DFT results

compound  symmetry  case  functional  remark  smallest-magnitude principal value of the ¹H hyperfine tensor [MHz]  median-magnitude eigenvalue of A(¹H) [MHz]  ¹H principal hyperfine coupling constant (largest in magnitude) [MHz]
theta-Al2O3  C2/m  interstitial H next to interstitial H, charge -1, spin 1/2, about C1 symmetry, nucleus: H with 1 O at 1.50 Å, part of the defect and with the most spin  HSE  this charge is never the stable one  831  844  866
HfO2  Pca21  Mg on Hf's site next to interstitial H, charge 0, spin 1/2, about C1 symmetry, nucleus: H with 1 O at 0.98 Å, 1 Mg at 2.16 Å and 1 Hf at 2.52 Å, part of the defect, 2.99 Å from the atom with the most spin  HSE  this charge is never the stable one; the electron may be partly the host's own  -2.19  -3.02  4.50
diamond cubic Si  Fd-3m, #227  S_{Si}–H_{i}, charge 0, spin 1/2, about C3v symmetry, nucleus: H with 1 Si at 1.52 Å, part of the defect, 5.9 Å from the atom with the most spin  HSE  the cell is far too small for this state  6.44  6.44  6.75